Calculated properties

Formula & System & Method & Remark & Quadrupole coupling eQVzz/h of ⁹¹Zr [MHz] \\
\hline
m-zirconium oxide & nitrogen dopant on an oxygen site paired with a titanium dopant on a zirconium site (N_O–Ti_Zr), charge +2, spin 1/2, on the O site with 3 Zr at a mean 2.09 Å, about C1 symmetry, nucleus: Zr with 7 O at 2.02 to 2.29 Å, 3.07 Å from the atom with the most spin & DD-PBE0 on HSE06 geometries & not checked against measurements; the sign means little, as η is near 1 & 28.3 \\